DFT-r2SCAN gives 2H-CuGaO2 [P63/mmc] an average static dielectric constant of 9.5, an average polar optical phonon energy ħω_po of 72 meV and an average phonon energy of 45 meV.
DFT-r2SCAN gives 2-MnP$_4$ [P$\bar{1}$, triclinic] an average static dielectric constant of 21.8, an average polar optical phonon energy ħω_po of 50 meV and an average phonon energy of 42 meV.
DFT-r2SCAN gives chalcopyrite InGaP$_2$ [I$\bar{4}$2d, tetragonal] an average static dielectric constant of 12.2, an average polar optical phonon energy ħω_po of 44 meV and an average phonon energy of 28 meV.
DFT-r2SCAN gives scheelite-type BaMoO$_4$ an average static dielectric constant of 9.4, an average polar optical phonon energy ħω_po of 40 meV and an average phonon energy of 42 meV. Experiment gives it a static permittivity of 9.3 (ceramic, microwave frequency).